Computed values

monoclinic Ge8SSe7 (Cm, No. 8) was studied in rev-vdW-DF2, where its hole eff. mass (directional harmonic avg.) equals 0.378 mₑ.
Within DFT-LDA, rhombohedral Hg2STe (R3m, No. 160) (uniaxial strain ε = -0.75% along [11-20]) is found to have a DOS within ~0.2 eV of E_F of 0.074 states/eV per atom, a strain-induced change in total energy of 0.231 meV atom⁻¹ and a uniaxial tensile stress (negative in compression) of -0.291 GPa.
Within DFT (PBE), trigonal Cr2NbC3 (P-3m1, No. 164) is found to have a density of states at the Fermi energy of 0.792 states/eV per atom, a near-E_F spin polarization of 37.45 % and a largest atomic spin magnetic moment of 1.536 μ_B.
Si2CGe (P-4m2) was studied in DFT (PBEsol), where its DOS within ~0.2 eV of E_F equals 0.221 states/eV per atom and its Fermi-surface average of v_F equals 5.187 10⁵ m/s.